Calculated properties

When the (1 0 0) surface plane of Ag$_{2}$GeSeS$_{2}$ in No. 36 (Ag-terminated, with S beneath, from the bulk band edges) is calculated with HSE06, the electron affinity is 4.61 eV. When Al on Zn's site in Cu2ZnSnSe4 in I-42m is calculated with HSE06, the transition level above valence band (+1/0) is 0.60 eV and the transition level below conduction band (+1/0) is 0.01 eV. When the (101) surface of Bi2O2Te in I4/mmm (ending in half a plane of Te over O, from the bulk band edges) is calculated with HSE06, the ionization energy is 5.24 eV. We ran r²SCAN on a random substitutional alloy of Ti$_{2}$Al$_{0.25}$In$_{0.75}$C in No. 194 and found that its mean nearest neighbour distances (Ti–Al) is 2.97 Å, its mean nearest neighbour distances (Ti–In) is 3.00 Å, its mean nearest neighbour distances (Al–Al) is 3.04 Å, its mean nearest neighbour distances (Al–In) is 3.10 Å and its mean nearest neighbour distances (In–In) is 3.13 Å.